[r2SCAN+U] Cs2Cu2NiF6 [C2/m]: energy above hull = 150 meV/atom, density = 5.14 g/cm³
[r²SCAN] YCuO3 [Pbcm]: electron density of states mass = 9.5 m_e, effective density of conduction states at 300 K = 7.4e+20 per cm³, distance to the next conduction band = 0.00 eV, hole mass = 1.5 m_e, hole density of states mass = 2.4 m_e, effective density of valence states at 300 K = 9.3e+19 per cm³
[r²SCAN] CaRh4B [P6/mmm]: states at the Fermi level per eV per atom of its element (Ca 3d) = 0.17, states at the Fermi level per eV per atom of its element (Rh 4d) = 1.16, states at the Fermi level per eV per atom of its element (B 2p) = 0.19
[r2SCAN+rVV10] Cs2LuScS4 [P-3m1]: mean Bader charge (Cs) = 0.78 e, mean Bader charge (Lu) = 1.99 e, mean Bader charge (Sc) = 1.90 e, mean Bader charge (S) = -1.36 e